Calculated properties

Q: What does r²SCAN molecular dynamics give for the recoil ejection of SiF from the surface of Si(110), with one H on each top Si atom, then modified (H replaced by F: 4.8 per nm²) (kick along the outward normal to the group SiF as a whole, which has 3 Si-Si bonds to the surface and whose Si lies 1.29 Å below the highest atom, 1.25 nm² cell at 0 K) (remark: not checked against measurements)?
A: The outward E_kin of SiF after escape (estimate for 9.502 eV recoil) is 0.24 eV.